Calculated properties

InGa2Sb3 [C222] by DFT (PBEsol) -> volume 30.5 Å³ per atom